* chalcopyrite AgGaSe$_2$ (I-42d, #122): DD-r2SCANH calculated widest gap near the Fermi level 1.550 eV, calculated gap between filled and empty levels 1.550 eV [lab value: band gap 1.83 eV (chalcopyrite, 300 K)]
* Cd$_3$Zn$_2$HgO$_6$ (C2/m, #12): MACE-MPA-0 (machine-learned potential) highest zone-centre vibration of the computed cell 449.0 cm⁻¹